Q: What does r²SCAN+rVV10 give for a RuAl(110)/FE-Hf0.5Zr0.5O2(001) (Pca2_1)/RuAl(110) junction at zero bias (short circuit) (8 cation planes thick, ordered alloy, CsCl-type RuAl strained to fit the film, abrupt single-domain model, polarization counted from cubic fluorite, with 1/2 F added for each outermost cation at its top interface) (remark: not checked against measurements; such voltages were far off in lab checks, mostly with the wrong sign)?
A: The top-minus-bottom electron barrier asymmetry at D = 0, expressed as a voltage is 0.14 V.

Q: What does LAK on r²SCAN geometries give for an O atom (bonded to 1 In and 3 Zn; 2.85 Å from the defect) at an O vacancy holding two H (charge 0; as two H on metals; the missing O was bonded to 4 Zn; nearest metals Zn at 1.7 Å, Zn at 2.0 Å, Zn at 2.1 Å, Zn at 2.6 Å and In at 3.1 Å) in indium zinc oxide (amorphous, 1 In per 5 Zn) (remark: such values missed their lab check; a learned potential made the glass)?
A: The NQCC C_Q for ¹⁷O is 1.76 MHz.

Task: estimate the r²SCAN+rVV10//rev-vdW-DF2 result for the decomposition of W(CH3)6* to W(CH2)(CH3)5* + H* over silicon-terminated tetragonal WSi2(112) with preadsorbed chlorine (6.4 atoms/nm²) (A = 1.24 nm²) (remark: the same calculation in rev-vdW-DF2 missed its lab check on clean surfaces' barriers; the surface itself rearranges; an adsorbed state may be short-lived; only a state on top of the layer, and a chemisorbed one may have been missed; the layer has a lower arrangement that the search missed; the layer rearranges into a higher form than its reference, and a lower one may exist; may include a further rebuilding of the surface; only an estimate, as no saddle converged).
Answer: energy barrier for the surface reaction from the adsorbed initial state 1.12 eV

Task: estimate the HSE06 hybrid DFT result for a lutetium–tungsten defect pair (LuHf–WHf) in monoclinic hafnium oxide [P21/c] (charge 0, spin 1/2, about C1 symmetry, nucleus: O with 1 W at 1.93 Å and 2 Hf at 2.15 to 2.17 Å, 1.93 Å from the atom with the most spin).
Answer: ¹⁷O A-tensor eigenvalue of smallest magnitude 6.60 MHz, ¹⁷O A-tensor eigenvalue of intermediate magnitude -7.61 MHz, principal component of A(¹⁷O) with the largest absolute value 12.0 MHz and core contribution to the ¹⁷O Fermi contact term 0.60 MHz

Q: What does r²SCAN ΔSCF on r²SCAN+rVV10 geometries give for a C atom (bonded to H and 2 C) of intact adsorbed acetylacetone (enol) on clean (111)-oriented Cu2O surface (adsorbed at an areal density of 0.81/nm²) (remark: not checked against measurements; another termination may be more stable; the surface is metastable, as it has a lower form; includes a rearrangement of the slab)?
A: The initial-state part of the C 1s shift (relative to C bonded to H and 2 C in gaseous Hacac) is 1.44 eV.

Task: estimate the r²SCAN+rVV10 result for a C atom (in C2H5Zn; bonded to 3 H and C) of reacted ZnEt2 (split into C2H5Zn (on O) and C2H5 (on Al)) on bare amorphous Al2O3 (coverage 0.90 per nm²) (remark: one small patch, and a learned potential made the glass; other products may be lower).
Answer: distance from C to its nearest bonded H neighbour 1.09 Å, maximum bond distance r_max(C–H) 1.10 Å, carbon–carbon bond length 1.54 Å and height along the surface normal, measured from the adsorbate-free slab's topmost heavy atom 2.0 Å

Task: estimate the r2SCAN meta-GGA result for the (100) surface of InP [F-43m] (20.7 Å slab, relaxed in the 1×1 cell, cut between atomic planes 1.48 Å apart, with P outermost on one side and In on the other, on the side cut with P outermost, for the In atom 0.44 Å below the outermost atom) (remark: the clean faces are a reconstruction, which may need heat to form; may depend on the slab's thickness).
Answer: outward relaxation relative to the bulk-terminated position 0.09 Å, in-plane shift Δr∥ from the bulk lattice site 1.48 Å, partial charge from Bader analysis 0.79 e, shortest indium-phosphorus distance 2.631 Å and local magnetic moment 0.00 Bohr magnetons

Task: estimate the r²SCAN molecular dynamics result for one impact of a neutral 25 eV Xe atom on CH3-functionalized amorphous SiO2 (4.1 Si-CH3 per nm²) (along the surface normal, aiming point 0.1 Å from the uppermost Si atom, trajectory missing H 1.7 Å above the top by 1.28 Å and C 0.8 Å above the top by 1.40 Å, 0 K slab) (remark: not checked against measurements; one trajectory, not a mean; a learned potential made the glass).
Answer: exit angle of the scattered Xe from the surface normal 31 deg and scattering angle θ of reflected xenon (from the direction of incidence) 149 deg

Task: estimate the r2SCAN meta-GGA result for fluorine interstitial near the heterointerface of an amorphous HfO2 film on amorphous InGaZn4O7 (1.9 Å into the amorphous InGaZn4O7 from interface 1, bonded to 2 Zn at charge -1, Fermi level at the VBM of amorphous InGaZn4O7, against F2 molecules) (remark: one site in one model; includes a wider rearrangement of the stack; the defect moves or rebonds away from this site; not checked against measurements).
Answer: defect formation energy in charge state -1 -1.07 eV

Task: estimate the HSE06 at r²SCAN's lattice result for a carbon–vacancy defect pair (CB–VB) in zinc-blende boron nitride (q = +1, point group Cs).
Answer: average distance between the defect C atom and 3 neighboring N atoms 1.490 Å

Task: estimate the r²SCAN+rVV10 result for the band of the antisymmetric deformation of CH3 bonded to N (mixed with the umbrella of CH3 bonded to N; the lower in wavenumber of 2 such; one mode per cell) at the reacting site after the step Hf(NMe2)4 → Hf(NMe2)3* + NMe2* on uncovered (111) face of iridium (simulation cell of 1.0 nm²) (remark: such values missed their lab check in r2SCAN+rVV10; the product may have lower forms).
Answer: harmonic frequency 1390 cm⁻¹ and harmonic wavenumber after deuteration (H → D) 1002 cm⁻¹

Q: What does binary-encounter-Bethe (BEB) theory on Hartree-Fock orbitals with an ωB97M-V threshold give for gaseous TiCl(NH2)2 (name: diamidochlorotitanium) (remark: not checked against measurements)?
A: The electron-impact total ionization cross section (TICS) at 8 eV is 0.0262 Å², the electron-impact total ionization cross section (TICS) at 10 eV is 0.160 Å² and the electron-impact total ionization cross section (TICS) at 12 eV is 0.468 Å².

Task: estimate the TASK on r²SCAN geometries result for F-43m SiGe containing 3.7×10²⁰ cm⁻³ of Be_Si defects (1.56% of Si sites) (ordered alloy, neutral dopants in a periodic supercell, undoped r2SCAN lattice parameters, without SOC) (remark: not checked against measurements).
Answer: Fermi-surface band velocity as a fraction of the undoped band's, corrected for folding by the dopant superlattice 0.96, Bloch spectral weight of the unfolded band at the Fermi level EF 75 %, beryllium admixture in the band at the Fermi energy 3.3 % and pre-doping band weight on the replaced atom at EF 0.6 %

Task: estimate the optB88-vdW on rev-vdW-DF2 geometries result for an ordered monolayer of the carboxylic acid C19H38O2 (R-COOH → RCOO* + ½ H2, R = octadecyl) on bare Cu(110) (remark: not checked against measurements; a thicker slab binds a little more weakly; a small difference, which magnifies errors).
Answer: ΔE per added molecule (3.72 → 4.46 molecules/nm², ΔE < 0 favorable) -3.8 eV and ΔE per added molecule (4.46 → 5.58 molecules/nm², ΔE < 0 favorable) -2.9 eV

Q: What does optB88-vdW//rev-vdW-DF2 give for SiH3N(CH3)2 on the Si-terminated IrSi(011) surface (axes b < a < c) with a precoverage of 7.6 Cl per nm² (A = 1.57 nm²) (remark: the same calculation in rev-vdW-DF2 missed its lab check on clean surfaces; it may split as it lands)?
A: The energy of adsorption (negative = exothermic) is -0.61 eV.

Task: estimate the r²SCAN molecular dynamics result for one impact of a neutral 25 eV Ar atom on GaN(0001) with 0.75 ML Cl (three per four top-layer Ga atoms) (normal impact, aimed 0.1 Å from the top Ga atom, perpendicular distances of the path 1.78 Å to Cl 1.8 Å above the top and 1.85 Å to Cl 1.8 Å above the top, slab temperature 0 K, depth zero at the host's highest atom, positive into the slab, negative above) (remark: one trajectory, not a mean).
Answer: instantaneous separation r between the projectile and its nearest neighbour at 1.2 fs 3.68 Å, instantaneous separation r between the projectile and its nearest neighbour at 7.1 fs 3.13 Å, instantaneous separation r between the projectile and its nearest neighbour at 13 fs 2.63 Å, instantaneous separation r between the projectile and its nearest neighbour at 19.2 fs 2.22 Å, instantaneous separation r between the projectile and its nearest neighbour at 26.1 fs 2.05 Å and instantaneous separation r between the projectile and its nearest neighbour at 34.1 fs 1.87 Å

Q: What does r²SCAN+rVV10 with HSE06 band edges give for substitutional rhenium on the antimony site (ReSb) in Bi1 Sb1 Te3 [P2/m] (ordered phase of the alloy, optimal growth conditions for incorporation, chemical potentials of -0.07 eV (Re) and 0 eV (Sb) relative to their elemental references) (remark: an unsure finite-size correction; the defect may not keep this charge in a larger cell; not checked against measurements)?
A: The formation energy at the VBM for charge state +3 is 2.11 eV and the formation energy at the VBM for charge state +2 is 1.87 eV.

Task: estimate the r2SCAN meta-GGA result for diffusion of the interstitial H along the Σ7 (321)[-111] symmetric tilt grain boundary in diamond-cubic Si (charge state 0) (remark: not checked against measurements; a filled level lies in the conduction band, so the defect's own charge may not be the cell's).
Answer: lowest-direction migration energy relative to bulk 0.61 eV and migration barrier in the easiest direction minus the bulk's, plus the segregation energy -0.40 eV

Q: What does rev-vdW-DF2 give for CH2CHCH on Al/Cu-terminated θ-CuAl2(101)?
A: The total net Bader charge summed over the adsorbate atoms is -1.36 e, the work function shift on adsorption at 1 adsorbate per 1.41 nm² is -0.15 eV and the highest harmonic vibrational frequency of the adsorbate is 3009 cm⁻¹.

Task: estimate the G0W0@ωB97X-D3(BJ)//ωB97X-D3(BJ) result for gaseous SiCl3(Me-amd) (name: trichloro(N,N'-dimethylacetamidinato)silane).
Answer: binding energy of occupied level 1 counted down from the HOMO, degenerate levels counted once 9.2 eV, binding energy of occupied level 2 counted down from the HOMO, degenerate levels counted once 10.5 eV, binding energy of occupied level 3 counted down from the HOMO, degenerate levels counted once 11.1 eV, binding energy of occupied level 4 counted down from the HOMO, degenerate levels counted once 11.2 eV, binding energy of occupied level 5 counted down from the HOMO, degenerate levels counted once 11.5 eV and binding energy of occupied level 6 counted down from the HOMO, degenerate levels counted once 11.9 eV

Task: estimate the HSE06 on r²SCAN+rVV10 geometries result for monoclinic (P21/c) Hf0.5Zr0.5O2 with Sr on 6.25% of the cation sites and compensating vacancies on 3.12% of the O sites (clamped to the polar phase's (111) plane at +2% biaxial strain, in its own lowest orientation, one quasi-random Hf15Zr15Sr2O62 cell) (remark: not checked against measurements).
Answer: energy relative to the polar o-phase (Pca2_1) film -1.1 meV per formula unit

Q: What does HSE06 on r²SCAN geometries give for an In atom (bonded to 6 O; 3.16 Å from the defect) at an O vacancy holding two H (charge 0; as two H on metals; the missing O was bonded to 2 In and 2 Ga; nearest metals Ga at 1.6 Å, Ga at 1.9 Å, In at 2.9 Å, In at 3.4 Å and In at 3.5 Å) in a-In–Ga–Zn–O with cation ratio In:Ga:Zn = 3:2:1 (remark: such values missed their lab check, which had only other elements; a learned potential made the glass; includes a lasting rearrangement of the glass)?
A: The nuclear quadrupole interaction constant C_Q(¹¹⁵In) is -141 MHz.

Q: What does HSE06 hybrid DFT give for substitutional silicon on the gallium site (SiGa) in Al1 Ga3 P4 [P-43m] (ordered compound, μi set to the pure elements) (remark: not checked against measurements)?
A: The formation energy with the Fermi level at midgap is 0.83 eV, the lowest-formation-energy charge state at midgap is 1 e, the formation energy at the VBM for charge state +1 is -0.32 eV and the formation energy at the VBM for charge state 0 is 1.76 eV.

Task: estimate the PBEsol on rescaled r²SCAN geometries result for Br trapped at a vacancy of Al in AuAl2 [Fm-3m] (Br next to 4 Au and 6 Al, including the vacancy's formation, Br taken from HBr with release of H2, removed Al referred to the pure element) (remark: not checked against measurements).
Answer: solution energy E_sol excluding zero-point energy 2.59 eV and solution energy E_sol with r²SCAN ZPE 2.58 eV

Task: estimate the transition-state theory on RPBE with PBEsol's prefactor result for a single Ni adatom at an A step (with a square microfacet) of Pt(111) (remark: the same calculation in r2SCAN+rVV10 missed its lab check on barriers).
Answer: Γ_hop per path for step descent at 25 °C 370000 s⁻¹, Γ_hop per path for step descent at 100 °C 9.1e+06 s⁻¹, Γ_hop per path for step descent at 250 °C 3.5e+08 s⁻¹ and Γ_hop per path for step descent at 400 °C 2.7e+09 s⁻¹

Task: estimate the r²SCAN+rVV10 result for a wurtzite Zn0.67Mg0.33O(0001) thin-film capacitor with its top and bottom Cu(111) electrodes shorted together (8 cation monolayers, ordered supercell with zigzag chains of the less abundant cation, fcc Cu strained to match the film in-plane, atomically abrupt single-domain model, interface at the tail of P) (remark: not checked against measurements).
Answer: interfacial separation (outermost film cations to first electrode plane) 2.66 Å, vertical buckling in the electrode's terminating layer at the interface 0.44 Å, total Bader charge in the interface-side half of the electrode slab 2.87 e/nm², mean Bader charge q_Bader of the film's outermost O -1.32 e and signed distance from the film's outermost cation plane to its outermost oxygen atom (outward positive) 0.71 Å

Task: estimate the PBEsol on HSE06 geometries result for substitutional manganese on the hafnium site (MnHf) in HfZrO4 (HZO) [Pc] (polar orthorhombic phase, Hf and Zr in alternate (001) planes, charge -2, spin 5/2, about C1 symmetry, nucleus: Mn with 6 O at 2.09 to 2.34 Å, part of the defect and with the most spin) (remark: transition-metal guests' couplings missed their lab check; the orbital term is left out, and may be large).
Answer: ⁵⁵Mn isotropic hyperfine coupling constant -132 MHz and ⁵⁵Mn anisotropic hyperfine coupling b (A∥ = a + 2b) 0.64 MHz

Q: What does DFT (PBEsol) give for Zn/Mo(100) (single adatom)?
A: The shortest adatom–Mo bond length at the saddle point of the hop with the lowest activation energy is 2.60 Å, the elevation above the unadsorbed surface's outermost atom at the activated state of the easiest hop is 1.89 Å, the Bader partial charge at the lowest-barrier hop's transition state is -0.09 e and the Hirshfeld spin moment (absolute value) of the diffusing adatom at the top of the lowest hopping barrier is 0.00 Bohr magnetons.

Q: What does rev-vdW-DF2 give for the reaction SiH3Cl* → SiH2Cl* + H* on Si-terminated Mo3Si(110) precovered with 8.9 Si per nm² (1.35 nm² cell)?
A: The stretched Si-H bond length in the TS geometry (bond breaking) is 1.74 Å, the imaginary frequency of the transition state (magnitude, rigid slab) is 130 cm⁻¹, the net adsorbate charge at the transition state from Bader analysis is -0.29 e and the ZPE correction to Ea,fwd is -0.08 eV.

Task: estimate the PBEsol ΔSCF on r²SCAN+rVV10 geometries result for an I atom (bonded to Hf, and to Ge of the surface; I-Hf 2.75 Å, I-surface Ge 2.90 Å) of intact adsorbed HfI4 on bare Ge(100), with buckled dimers (p(2×2)) (coverage 0.78 per nm²) (remark: not checked against measurements).
Answer: ΔBE(I 3d5/2) vs. I bonded to Hf in HfI4(g) -1.08 eV

Q: What does rev-vdW-DF2 give for an ordered monolayer of C6H6O (R-OH → RO* + H*, R = phenyl, H* on a surface anion) on bare tetragonal SrTiO3(001), TiO2-ended (4.95 molecules per nm², 3 per cell)?
A: The number of adsorbate–surface bonds averaged over the molecules is 1 per molecule and the mean molecule–substrate oxygen–titanium bond distance is 1.84 Å.

Q: What does B3LYP-D4/C-PCM with no outer waters give for the [Ru(C3H4N2)2(OH)(H2O)3]²⁺ complex in water (octahedral, doublet, ligand bound by 2 ring N, protonated at ring N ×2; ligand, in any protonation state: pyrazole)?
A: The highest normal-mode frequency (harmonic) is 3800 cm⁻¹.